Calculated properties

DFT (LDA) gives polar orthorhombic (Pca21) ZrO2 with Cd on 3.12% of the cation sites and compensating vacancies on 1.56% of the O sites (cell and ions relaxed to zero stress, single Zr31CdO63 SQS cell, single-domain state, 1 along the long axis, 3 along P measured from the fluorite phase) (remark: not checked against measurements) an elastic constant C11 of 384 GPa, an elastic constant C22 of 375 GPa, an elastic constant C33 of 368 GPa, an elastic constant C23 of 131 GPa, an elastic constant C13 of 131 GPa and an elastic constant C12 of 162 GPa.

DFT (r2SCAN) predicts that B diffusion along the Σ5 (310)[001] symmetric tilt grain boundary in bcc W (remark: this method missed its lab check) has a migration barrier of the interstitial B (along [001]) of 2.91 eV and a migration barrier of the interstitial B (along [1-30]) of 2.91 eV.

LAK on r2SCAN geometries predicts that an O atom (bonded to 3 In; 3.91 Å from the defect) at an O vacancy holding two H (charge +2; as one H on metal and a hydroxyl; the missing O was bonded to 3 In; nearest metals In at 2.0 Å, In at 2.2 Å, In at 2.2 Å, Ga at 3.0 Å and Zn at 3.1 Å) in amorphous In-Ga-Zn-O (In:Ga:Zn = 4:2:3) (remark: such values missed their lab check; a learned potential made the glass) has a quadrupole coupling C_Q of ¹⁷O of 5.79 MHz.

a collision-limit estimate on ωB97M-V//PBE0-D3(BJ) gives the gas-phase reaction SnCl(OiPr)3 → SnCl(OiPr)2 + OiPr (remark: not checked against measurements) a log10 of an upper bound on the high-pressure rate constant in s⁻¹ (200 °C) of -14.3, a log10 of an upper bound on the high-pressure rate constant in s⁻¹ (300 °C) of -8.1 and a log10 of an upper bound on the high-pressure rate constant in s⁻¹ (400 °C) of -3.8.

harmonic transition-state theory on optB88-vdW//rev-vdW-DF2 gives the dissociation of NH2NH* into NH2* and NH* on Mo/N-terminated β-Mo2N(001) (remark: the same calculation in rev-vdW-DF2 missed its lab check on barriers) a log10 of the forward rate constant in s⁻¹ (200 °C) of 8.6, a log10 of the forward rate constant in s⁻¹ (300 °C) of 9.4, a log10 of the forward rate constant in s⁻¹ (400 °C) of 10.1 and a log10 of the backward rate constant in s⁻¹ (300 °C, per site at unit coverages) of -8.0.

DFT (PBEsol) gives amorphous W65P35 (melt-quenched) (remark: a learned potential made the glass) a density of 14.5 g/cm³.

optB88-vdW//rev-vdW-DF2 gives HN(CH3)2 adsorbed on Hf/N-terminated HfN(100) (remark: the same calculation in rev-vdW-DF2 missed its lab check; the program warned about an electronic state) an adsorption energy (negative if bound) of -1.30 eV and a formation energy (against CH4(g), NH3(g) and H2(g)) of 0.57 eV.

DFT (r2SCAN) predicts that an O atom (bonded to 1 In, 1 Ga and 1 Zn; 2.82 Å from the defect) at an O vacancy holding two H (charge 0; as two H on metals; the missing O was bonded to 2 In and 2 Zn; nearest metals Zn at 1.8 Å, In at 2.2 Å, In at 2.4 Å, Zn at 3.0 Å and Ga at 3.4 Å) in amorphous In-Ga-Zn-O (In:Ga:Zn = 1:1:2) (remark: not checked against measurements; a learned potential made the glass; with the core hole its sign may differ) has an initial-state O 1s binding-energy shift (relative to its element's mean in the defect-free film) of 0.33 eV and an initial-state O 1s binding-energy shift (relative to the same atom without the defect) of -0.03 eV.

DFT (LDA) gives SrTiO3 with the perovskite structure ((110) film clamped to the lattice of SrVO3, space group Imma, pseudocubic axes a ≤ b) (remark: not checked against measurements) a lattice constant a of 3.846 Å, a lattice constant b of 3.847 Å, a lattice constant c of 3.776 Å, a volume per formula unit of 55.83 Å³, a mean bond angle at the anions that join octahedra of 168.0 degrees and a largest deviation of a cell angle from 90° of 2.1 degrees.

rev-vdW-DF2 predicts that solid Ga(C3H9As)Br3 (C3H9As has SMILES C[As](C)C) (2 formula units per primitive cell of the P21/m molecular crystal) has a mean Ga-Br bond length of 2.355 Å, a mean Ga-As bond length of 2.470 Å, a shortest intermolecular Br-H contact of 2.76 Å, a shortest intermolecular Br-C contact of 3.78 Å, a shortest intermolecular H-H contact of 2.74 Å and a shortest intermolecular Br-Ga contact of 4.30 Å.

DFT (LDA) gives polar orthorhombic (Pca21) ZrO2 with Ba on 3.12% of the cation sites and compensating vacancies on 1.56% of the O sites ((111) film at -1% biaxial strain, one quasi-random Zr31BaO63 cell) (remark: not checked against measurements) a lattice constant a of 5.210 Å, a lattice constant b of 4.999 Å and a lattice constant c of 5.034 Å.

rev-vdW-DF2 gives CHF3 adsorbed on bare TiN(100) (coverage 0.86 per nm², intact) (remark: the same calculation in r2SCAN+rVV10 missed its lab check; the program warned about an electronic state) an adsorption energy (negative if bound) of -0.29 eV.

r2SCAN+rVV10 predicts that wurtzite Al0.67Sc0.33N with Y on 16.7% of the cation sites ((0001) film at -1% biaxial strain, one quasi-random Al24Sc16Y8N48 cell) has a mean Born effective charge of N (perpendicular to c) of -2.89 e and a mean Born effective charge of N (along c) of -3.01 e.

ωB97M-V/SMD//B3LYP-D4 predicts that the intermediate in the aqueous cleavage of the Si-O bond of Si(CH3)2(OH)-OSiH3 (a cluster model of a low-k organosilicate) by F⁻ (3 further explicit waters, etchant at 1 mol/L, associative path; at this point: adduct) has a Si-O Wiberg bond order (bond to the leaving group) of 0.47, an intrinsic atomic orbital charge on the central Si of 1.69 e, an intrinsic atomic orbital charge on the leaving O of -1.03 e and a Si-F Wiberg bond order (new bond) of 0.41.

DFT (r2SCAN) gives near-interfacial V_O in an amorphous Al2O3/In3GaZn2O8 bilayer, both layers amorphous (a-Al2O3 side of interface 1, d = 1.3 Å) (remark: one site in one model; one charge is only metastable; a nearby site is lower; a lower state of another sort isn't counted; a lower structure may be missing; the same calculation in HSE06 missed its lab check) a transition level above valence band of amorphous In3GaZn2O8 (+2/+1) of 2.42 eV and a transition level above valence band of amorphous In3GaZn2O8 (+2/0) of 2.10 eV.

scalar-relativistic r2SCAN gives a pair of neutral Si and Os atoms in vacuum (minimum-energy electronic state among those found) a highest occupied orbital energy (0.25 Å apart) of -4.32 eV, a highest occupied orbital energy (0.3 Å apart) of -3.20 eV, a highest occupied orbital energy (0.35 Å apart) of -4.09 eV, a highest occupied orbital energy (0.4 Å apart) of -3.57 eV, a highest occupied orbital energy (0.45 Å apart) of -5.21 eV and a highest occupied orbital energy (0.5 Å apart) of -5.02 eV.

HSE06 ΔSCF on r2SCAN geometries predicts that the metal atom (of those within 4 Å) whose 1s level changes most at an O vacancy (charge +2) in amorphous InGaZnO4 of low density (5.53 g/cm³) (remark: not checked against measurements; a learned potential made the glass; some sites include a lasting rearrangement of the glass) has a scatter (1σ) of the core-level Ga 2p binding-energy shift (over 10 sites where that is Ga) of 0.36 eV, a scatter (1σ) of the core-level In 3d binding-energy shift (over 14 sites where that is In) of 0.30 eV and a scatter (1σ) of the core-level Zn 2p binding-energy shift (over 8 sites where that is Zn) of 0.21 eV.

DD-r2SCAN gives the point defect V_N in β-trisilicon tetranitride (P63/m) (N sublattice position coordinated by 3 Si atoms, mean separation 1.73 Å, total spin magnetization 0 μB (charge state +1), 1 μB (charge state 0)) a mass-weighted displacement ΔQ between the charge states (+1/0) of 2.37 amu^½ Å and a largest displacement of an atom between the charge states (+1/0) of 0.22 Å.

HSE06 ΔSCF on r2SCAN geometries predicts that a Zn atom (neighbours O at 1.90, 1.92 and 2.00 Å; H at 1.76 Å; nearest metal Zn at 3.13 Å; 1.76 Å from the defect) at an O vacancy holding one H (charge +1; as H on metal; the missing O was bonded to 3 In and 1 Zn; nearest metals Zn at 2.2 Å, In at 2.2 Å, In at 2.3 Å, In at 2.3 Å and Zn at 3.4 Å) in amorphous InZnO_x (In/Zn = 2/1) (remark: not checked against measurements; a learned potential made the glass; without the cell's charged background, about 0.2 eV higher per unit of positive charge) has a core-level Zn 2p binding-energy shift (relative to its element's mean in the defect-free film) of 0.20 eV.

DD-PBE0 on r2SCAN+rVV10 geometries gives anatase-phase TiO2 with 1 Ti replaced by Ta and 1 O replaced by N in a cell of 8 formula units (minimum-energy configuration among those examined, no residual stress, sp. gr. Cm) (remark: not checked against measurements) a calculated band gap of 2.67 eV.

r2SCAN with spin–orbit coupling predicts that GePdTi (Pnma) (structure optimized with r2SCAN, axes chosen so that c > a > b) (remark: its Fermi surface is small, so slight doping could change this greatly) has a product ρλ of resistivity and mean free path (constant mean free path, along a) of 195 ×10⁻¹⁶ Ω m², a product ρλ of resistivity and mean free path (constant mean free path, along b) of 132 ×10⁻¹⁶ Ω m², a product ρλ of resistivity and mean free path (constant mean free path, along c) of 181 ×10⁻¹⁶ Ω m² and a product ρλ of resistivity and mean free path (constant mean free path, from the conductivity's mean over directions) of 164 ×10⁻¹⁶ Ω m².

ωB97M-V//ωB97X-D3(BJ) predicts that gaseous SnMe3(acac) (name: (acetylacetonato)trimethyltin) (remark: not checked against measurements) has a vertical ionization energy of 8.41 eV, an adiabatic ionization energy of 7.48 eV, an adiabatic electron affinity of 0.19 eV and an anion vertical detachment energy of 0.63 eV.

r2SCAN+rVV10 gives polar orthorhombic (Pca21) HfO2 with Sr on 3.12% of the cation sites and compensating vacancies on 1.56% of the O sites (cell and ions relaxed to zero stress, single Hf31SrO63 SQS cell, single-domain state, 1 along the long axis, 3 along P measured from the fluorite phase) (remark: not checked against measurements) a piezoelectric constant e33 of -1.39 C/m², a piezoelectric constant e31 of -1.47 C/m², a piezoelectric constant e32 of -1.54 C/m², a piezoelectric constant e15 of -0.24 C/m² and a piezoelectric constant e24 of 0.55 C/m².

r2SCAN with spin–orbit coupling + Boltzmann transport with a constant mean free path gives B4Co2Mo (Immm) (relaxed using the r2SCAN functional, a the shortest axis and c the longest) (remark: the same calculation in r2SCAN missed its lab check; a component's sign depends on the scattering that is assumed) an ordinary weak-field Hall coefficient at 295 K (negative if electron-like) (field along a) of -1.07 ×10⁻¹⁰ m³/C, an ordinary weak-field Hall coefficient at 295 K (negative if electron-like) (field along b) of -2.01 ×10⁻¹⁰ m³/C, an ordinary weak-field Hall coefficient at 295 K (negative if electron-like) (field along c) of -1.00 ×10⁻¹⁰ m³/C and an ordinary weak-field Hall coefficient at 295 K (negative if electron-like) (averaged over directions) of -1.36 ×10⁻¹⁰ m³/C.

RPBE gives SiH4 adsorbed on bare TiC(100) (coverage 0.82 per nm², intact) (remark: at best metastable, as a reacted form is lower in r2SCAN+rVV10) a shortest bond from adsorbate Si to surface C of 1.88 Å.

HSE06-D3(BJ)//r2SCAN+rVV10 predicts that the reaction Zn(CH3)2(g) → ZnCH3* + CH3* (dissociative adsorption; ZnCH3 goes to the P atom and CH3 to the In atom) at two bonded surface atoms (bare In and bare P) on clean InP(110) (1.47 nm² cell) (remark: not checked against measurements) has an adsorption energy before reaction (negative if bound) of -1.05 eV and a reaction energy (from the separated reactants to the product) of -1.48 eV.

scalar-relativistic ωB97M-V gives a pair of neutral Mo and Xe atoms in vacuum (lowest electronic state found, head-on collision, vs. center-of-mass energy) (remark: not checked against measurements) a distance of closest approach (at 1 eV) of 2.543 Å, a distance of closest approach (at 3 eV) of 2.206 Å, a distance of closest approach (at 10 eV) of 1.872 Å, a distance of closest approach (at 30 eV) of 1.582 Å, a distance of closest approach (at 100 eV) of 1.265 Å and a distance of closest approach (at 300 eV) of 0.981 Å.

DFT (r2SCAN) gives the F_O–C_O center in m-zirconium oxide (charge state -1, at two O sites coordinated by 4 Zr at 2.15–2.27 Å and 3 Zr at 2.05–2.16 Å, respectively) (remark: such values missed their lab check) an initial-state O 1s binding-energy shift from the perfect crystal (mean over 2 atoms 2.7 Å from the defect's centre) of -0.26 eV, an initial-state O 1s binding-energy shift from the perfect crystal (one atom 2.9 Å from the defect's centre) of -0.25 eV, an initial-state O 1s binding-energy shift from the perfect crystal (one atom 3.0 Å from the defect's centre) of -0.25 eV, an initial-state O 1s binding-energy shift from the perfect crystal (mean over 2 atoms 3.1 Å from the defect's centre, the lower in value of 2 sorts there) of -0.23 eV, an initial-state O 1s binding-energy shift from the perfect crystal (one atom 3.1 Å from the defect's centre, the higher in value of 2 sorts there) of -0.16 eV and an initial-state O 1s binding-energy shift from the perfect crystal (one atom 3.3 Å from the defect's centre) of -0.14 eV.

CCSD(T)//ωB97X-D3(BJ) predicts that gaseous SnCl3Br (name: bromotrichlorotin) (remark: not checked against measurements) has a vertical ionization energy of 11.47 eV, an adiabatic ionization energy of 10.91 eV, a vertical electron affinity of 1.33 eV, an adiabatic electron affinity of 2.43 eV and an anion vertical detachment energy of 3.59 eV.

r2SCAN+rVV10//rev-vdW-DF2 gives the surface reaction cyclo[CH(CH2CH3)CH2CH2CH2CH2](ads) → cyclo[C(CH2CH3)CH2CH2CH2CH2](ads) + H(ads) on NiAl(110) with mixed Al/Ni termination (remark: not checked against measurements) a reaction energy (each species adsorbed separately) of 0.84 eV.

RPBE-D3//r2SCAN+rVV10 gives OH adsorbed on chlorinated rutile TiO2(110), with 2.6 terminal Cl and 2.6 bridging Cl per nm² (coverage 0.87 per nm², intact) (remark: not checked against measurements; depends on the slab's thickness; a bond of the surface opens) an adsorption energy (negative if bound) of -2.08 eV.

CCSD(T)//PBE0-D3(BJ) gives the gas-phase reaction IrI3 + SiH4 → IrHI2 + SiH3I (remark: not checked against measurements; a ground state's spin is unsure; the program warned about an electronic state) a reaction enthalpy at 298 K of -38.5 kJ/mol.